RuCp2 adsorbed on bare Pt(111), coverage 0.94 per nm², intact; rev-vdW-DF2 (remark: partly dissociated, with a bond stretched by over 18%); shortest bond from adsorbate Ru to surface Pt: 2.51 Å